Simulation summary

Cu$_{2}$ZnSiTe$_{4}$ (Pmn2$_{1}$)
functional: HSE06 hybrid DFT
calculated E$_{g}$: 1.3 eV
experiment: Cu2ZnSiTe4 (tetragonal, I-42m): band gap = 1.47 eV

(10$\bar{1}$1) ReAu$_{11}$Bi$_{6}$Sb$_{12}$Te$_{6}$ surface (P$\bar{3}$)
functional: the study of adsorption in HSE06+D4 (starting from r2SCAN's structures)
energy of adsorption of COOH from the D4-corrected HSE06 hybrid functional: -0.89 eV
E$_{ads}$(COOH) − E$_{ads}$(HCOO) (HSE06+D4): 0.42 eV

PdBi$_{3}$ (I4/mmm)
functional: DFT-LDA
atomic volume: 27 Å3/atom

SbS (C2/c)
functional: DFT (PBEsol)
calculated density: 4.63 g cm⁻³
decomposition energy (negative if stable): 47 meV/atom

W$_{5}$Mo$_{2}$Ge$_{2}$ (I4/mmm)
functional: r2SCAN meta-GGA
formation energy from the elements: 0.0 eV atom⁻¹

La$_{2}$NiCl$_{4}$ (P2$_{1}$/m)
functional: r2SCAN+rVV10
calculated density: 4.58 g cm⁻³
decomposition energy (negative if stable): 150 meV/atom
cohesive energy per atom: 4.74 eV atom⁻¹

(10$\bar{1}$1) ThAl$_{3}$ surface (P6$_{3}$/mmc)
functional: r2SCAN meta-GGA
γ$_{surf}$: 1.3 J/m^2

Sc$_{3}$ThHfCN$_{4}$ (C2/m)
functional: r2SCAN meta-GGA
bulk modulus K: 179 GPa

Cs8Zr4Ti10TaSiAsO35 (P1)
functional: r2SCAN meta-GGA
total magnetic moment per atom: 0.0 μB/atom

Ba$_{3}$Sc$_{10}$Ru$_{8}$ (Cmcm)
functional: r2SCAN meta-GGA
formation energy from the elements: -0.5 eV atom⁻¹

(11$\bar{2}$0) Ni2In-type Zr$_{2}$Al surface
functional: r2SCAN meta-GGA
work function φ: 4.1 eV

ThRu2Si2 (I4/mmm), (116) surface
functional: r2SCAN+rVV10
γ$_{surf}$: 2.2 J/m^2